PBEsol ΔSCF on r²SCAN geometries run on h-BN in P63/mmc, Mg on B's site next to Mg on B's site, at the measured lattice, charge 0, atom: Mg with 5 N at 1.95 to 2.43 Å and 2 B at 2.34 to 2.43 Å, part of the defect (remark: such values missed their lab check, which had only other elements; the frozen core may make Mg's shifts 10 to 20% too large) finished: Mg 2p core-level binding energy shift relative to substitutional Mg on the B site in charge state -1 = 2.65 eV